Q: What does r2SCAN give for FeAsS (P21/c)?
A: The mh* along b is 1.7 mₑ, the m* of holes at 7° from the normal to (100) is 2.5 mₑ and the hole mass 7° off the c-axis is 5.6 mₑ.

Q: What does r2SCAN+rVV10 give for the strontium silver telluride SrAg5Te4 (Immm)?
A: The interband imaginary permittivity ε″ at 0.5 eV is 18, the interband imaginary permittivity ε″ at 0.75 eV is 8.2, the interband imaginary permittivity ε″ at 1 eV is 5.9, the interband imaginary permittivity ε″ at 1.25 eV is 2.9, the interband imaginary permittivity ε″ at 1.5 eV is 1.8 and the interband imaginary permittivity ε″ at 2 eV is 2.8.

Task: estimate the r2SCAN+rVV10 result for C11H17NO3 (P1).
Answer: C11 21.9 GPa, C12 3.8 GPa, C13 8.5 GPa, C22 18.5 GPa, C23 7.2 GPa and C33 28.4 GPa

Task: estimate the r2SCAN result for intermetallic Pt8In2Bi (P4/mmm).
Answer: L* value 86, a* (CIELAB colour) 1, color parameter b* 3 and chroma (C*ab) 3